Computed values

We ran rev-vdW-DF2//r2SCAN+rVV10 on an inhibitor layer of (dimethylamino)dimethyl(octyl)silane (bound by SiMe2(nOct)(NMe2) + H* → SiC10H23* + C2H7N) on amorphous SiO2 with 4.1 OH per nm² (1.45 nm² cell) (remark: r2SCAN+rVV10 missed its lab check on layers' densities and losses; one patch of a glass that a learned potential made; the slab has a lower form) and found that its ΔE_rxn per added molecule, 0 → 0.7 nm⁻² is -1.38 eV, its ΔE_rxn per added molecule, 0.7 → 1.4 nm⁻² is -1.26 eV, its ΔE_rxn per added molecule, 1.4 → 2.1 nm⁻² is -0.86 eV, its ΔE_rxn per added molecule, 2.1 → 2.8 nm⁻² is -1.08 eV and its ΔE_rxn per added molecule, 2.8 → 3.4 nm⁻² is -0.32 eV.

When cleavage on the (0001) plane of hexagonal Si₃N₄ [P6₃/m] (β-Si₃N₄ type, cleavage between atomic layers 1.45 Å apart, mixed Si/N termination on both faces) is calculated with DFT (r2SCAN), the normal traction Tn at rigid opening δ = 1.4 Å is 24.0 GPa, the normal traction Tn at rigid opening δ = 1.9 Å is 9.73 GPa, the normal traction Tn at rigid opening δ = 2.6 Å is 2.91 GPa and the normal traction Tn at rigid opening δ = 3.6 Å is 0.65 GPa.

When a C atom (in C5HF6O2; bonded to O and 2 C; one of 2 alike) of reacted hexafluoroacetylacetone (enol) (split into C5HF6O2 (on Ga) and H (on O)) on amorphous InGaZnO4 with 6.9 OH per nm² (coverage 0.86 per nm²) is calculated with r2SCAN ΔSCF on r2SCAN+rVV10 geometries (remark: its lab check passed, but had no case like this; one small patch, and a learned potential made the glass; the surface is metastable, as it has a lower form; other products may be lower; less sure, as electrons probably drifted into a level that the hole pulls down), the C 1s binding energy (referenced to the vacuum level of the adsorbate-free surface, calibrated to one measured line) is 292.60 eV.

We ran transition-state theory on r2SCAN-D4//PBE0-D3(BJ) on the gas-phase reaction GeMe3(NiPr2) → GeHMe3 + iPrN=CMe2 (remark: not checked against measurements) and found that its lg(k∞/s⁻¹) at T = 200 °C is -17.1, its lg(k∞/s⁻¹) at T = 300 °C is -11.8 and its lg(k∞/s⁻¹) at T = 400 °C is -8.1.

We ran r2SCAN+rVV10 on a W interstitial defect in 1T-HfS₂ [P3̄m1] (remark: this charge state isn't settled) and found that its Bader charge on W for defect charge state q = +4 is 1.75 e, its Bader charge on W for defect charge state q = +3 is 1.56 e, its Bader charge on W for defect charge state q = +2 is 1.35 e and its Bader charge on W for defect charge state q = 0 is 1.11 e.

We ran ωB97M-V/C-PCM//B3LYP-D4 on the wet-etch reaction in which HF in water breaks the Si-Si bond of silicon modeled as a Si(SiH₃)F₂-SiH₃ cluster (associative pathway, 3 additional explicit waters, etchant concentration 1 mol/L) (remark: this method missed its lab check) and found that its reactant-complex free energy at 25 °C, referenced to the free reactants is 23.9 kJ mol⁻¹, its activation free energy ΔG‡ from the isolated reactants to TS1 at 25 °C (H transfer with formation of the Si-F bond) is 29.8 kJ mol⁻¹, its free energy of the adduct intermediate relative to the isolated reactants at 25 °C is 30.3 kJ mol⁻¹, its G_rel of TS2 (Si–Si scission + 2 H transfers, 25 °C, zero at isolated reactants) is 81.4 kJ mol⁻¹ and its Gibbs energy ΔG of the post-reactive complex relative to the reactants at infinite separation (25 °C) is -85.1 kJ mol⁻¹.

When the aqueous half-reaction [RuF4(H2O)2] + e⁻ ⇌ [RuF4(H2O)2]⁻ is calculated with r2SCAN-D4/SMD//B3LYP-D4 with 12 explicit outer waters (remark: the method's mean absolute error on like measurements is 0.30 V), the E⁰ vs. standard hydrogen electrode is 0.36 V.

We ran HSE06 on r2SCAN geometries on an O atom (bonded to 2 In and 1 Ga; 3.45 Å from the defect) at an O vacancy holding two H (charge +2; as one H on metal and a hydroxyl; the missing O was bonded to 2 In, 1 Ga and 1 Zn; nearest metals Ga at 1.7 Å, In at 2.2 Å, Zn at 2.6 Å, In at 2.7 Å and Ga at 3.7 Å) in a-In–Ga–Zn–O with cation ratio In:Ga:Zn = 1:3:2 (remark: such values missed their lab check; a learned potential made the glass) and found that its C_Q(¹⁷O) is 4.89 MHz.

When perovskite SrHfO₃ with 1 Sc and 1 Nb both substituting for Hf per 8 formula units (lowest-energy arrangement identified, zero stress, space group P1̄) is calculated with HSE06 on r2SCAN+rVV10 geometries (remark: not checked against measurements), the computed electronic band gap is 4.60 eV.

We ran PBE0-D3(BJ)//ωB97X-D3(BJ) on the gas-phase dissociation Si(OEt) → Si + OEt (remark: not checked against measurements; a structure keeps a stray imaginary mode) and found that its ΔE_diss(0 K) is 4.37 eV.

We ran RPBE//rev-vdW-DF2 on the reaction H₂* + F* → HF* + H* on Mo(321) and found that its transition-state energy relative to the separately adsorbed reactants is 1.31 eV.

When Ba on Hf's site in HfO2 [Pca21] (with the pure elements as reservoirs) is calculated with hybrid DFT (HSE06) (remark: a hybrid suits this metal reservoir poorly; not checked against measurements), the formation energy for EF in the middle of the band gap is 6.00 eV, the most stable charge state with the Fermi level at midgap is -2 e, the ΔEf(q = 0) with the Fermi energy at the VBM is 9.59 eV, the ΔEf(q = -1) with the Fermi energy at the VBM is 10.61 eV and the ΔEf(q = -2) with the Fermi energy at the VBM is 12.07 eV.

When an adlayer of dmbd on Ru(10-15) (1.69 nm² cell, dmbd: 2,3-dimethylbutadiene) is calculated with rev-vdW-DF2, the surface work function at 2.4 adsorbates/nm² is 3.76 eV, the average Bader charge per adsorbate at a coverage of 2.4 nm⁻² is -0.41 e, the surface work function at 3.0 adsorbates/nm² is 3.34 eV and the average Bader charge per adsorbate at a coverage of 3.0 nm⁻² is -0.52 e.

We ran rev-vdW-DF2 on the reaction HfCpN* → HfN* + (Cp)* on Hf/N-terminated HfN(100) (remark: this method puts whole depositions too far uphill; the program warned about an electronic state) and found that its ΔrE for separately adsorbed species is 0.52 eV.

When wurtzite AlN with Mg on 18.8% of the cation sites and compensating vacancies on 6.25% of the N sites (cell and ions relaxed to zero stress, one Al₃₉Mg₉N₄₅ SQS cell, single ferroelectric domain) is calculated with DFT-LDA (remark: not checked against measurements), the piezoelectric coefficient e33 is 2.04 C/m², the piezoelectric coefficient e31 is -0.60 C/m², the piezoelectric coefficient e15 is -0.35 C/m² and the piezoelectric stress constant e31,f of a clamped thin film is -1.52 C/m².

When the reaction SiHCl3(g) → SiHCl2* + Cl* (dissociative adsorption) at the two atoms of one dimer (bare Si and bare Si) on 2×1-reconstructed Si(001), otherwise Cl-terminated (lateral cell area of 2.36 nm²) is calculated with transition-state theory on HSE06-D3(BJ)//r2SCAN+rVV10 with a ωB97M-V cluster correction (remark: r2SCAN+rVV10 missed its lab check on barriers), the common logarithm of the rate constant in s⁻¹ for the adsorbed reactant to cross the barrier at 800 °C is 10.2 and the common logarithm of the rate constant in s⁻¹ for the adsorbed reactant to cross the barrier at 1000 °C is 10.5.

When the inversion domain boundary of the type IDB* on (10-10) in hexagonal ZnS [P6₃mc] (after a lateral shift from the ideal structure) is calculated with DFT (r2SCAN) (remark: not checked against measurements), the planar fault energy is 155 mJ/m².

We ran a collision-limit estimate on r2SCAN-D4//PBE0-D3(BJ) on the gas-phase reaction GeCl2(NH2Me) → GeCl2 + MeNH2 (remark: not checked against measurements) and found that its log10 k∞ (s⁻¹), upper bound, 200 °C is 6.0, its log10 k∞ (s⁻¹), upper bound, 300 °C is 8.1 and its log10 k∞ (s⁻¹), upper bound, 400 °C is 9.5.

When a Zn atom (bonded to 4 O; to 5 O without the defect; 3.55 Å from the defect) at interstitial H (charge -1; as H on metal; nearest metals Zn at 1.7 Å, In at 1.9 Å, In at 2.9 Å, Zn at 3.1 Å and In at 3.5 Å) in amorphous In-Ga-Zn oxide (In:Ga:Zn = 5:1:3) is calculated with HSE06 on r2SCAN geometries (remark: such values missed their lab check; a learned potential made the glass; usually not the lowest form at this charge; includes a lasting rearrangement of the glass), the QCC C_Q for Zn-67 is 34.1 MHz.

We ran DFT (r2SCAN) on an interstitial Ir solute atom in hydrogen-containing amorphous silicon nitride (SiN:H, 20% H) (net charge 0, mean of the cells) (remark: not checked against measurements; the glass is a bond-switching model; may be too low, as a lower state was found) and found that its migration energy barrier to a distance of 10 Å, referenced to the lowest site is 3.54 eV.

When the gas-phase dissociative electron attachment e⁻ + TiCp(OMe) → TiCp + OCH3⁻ is calculated with ωB97M-V//ωB97X-D3(BJ) (remark: not checked against measurements; a ground state's spin is unsure), the thermochemical threshold Eth(0 K) is 3.52 eV.

When Zr substituting for Zn in ZnO (charge state +2, free-carrier scattering neglected, defect concentration 1 × 10²⁰ cm⁻³, directionally averaged) is calculated with HSE06 (partly with r2SCAN force constants) + T-matrix and Boltzmann transport (remark: the same calculation in r2SCAN missed its lab check on dopants that give free carriers; the defect's scattering is probably a little low; the change in the bonds probably reaches beyond the atoms calculated), the LTC at 300 K with a 20 nm boundary MFP is 9.03 W m-1 K-1, the LTC at 300 K with a 100 nm boundary MFP is 16.1 W m-1 K-1 and the LTC at 300 K with a 1000 nm boundary MFP is 24.6 W m-1 K-1.

When N penetration into Cu(100) (1.7 N/nm², most stable site at depth ≤ 2.15 Å → most stable site at 2.15–4.3 Å depth) is calculated with rev-vdW-DF2, the overall ΔE‡ (no ZPE correction) is 0.53 eV, the zero-point energy correction to the barrier is -0.03 eV and the frequency prefactor evaluated at 300 °C is 8.5e+12 s⁻¹.

When a Zn atom (bonded to 4 O; 3.62 Å from the defect) at an O vacancy (charge +2; the missing O was bonded to 3 Ga; nearest metals Ga at 2.5 Å, Ga at 2.6 Å, Ga at 2.8 Å, Zn at 3.5 Å and Ga at 3.6 Å) in amorphous In-Ga-Zn oxide (In:Ga:Zn = 1:2:1) is calculated with DFT (r2SCAN) (remark: not checked against measurements; a learned potential made the glass; includes a lasting rearrangement of the glass; without the cell's charged background, about 0.2 eV higher per unit of positive charge; with the core hole its sign may differ), the initial-state Zn 1s core-level binding energy shift relative to the Zn average in the defect-free film is -0.24 eV and the initial-state chemical shift of the Zn 1s XPS binding energy from the same atom's defect-free value is 0.07 eV.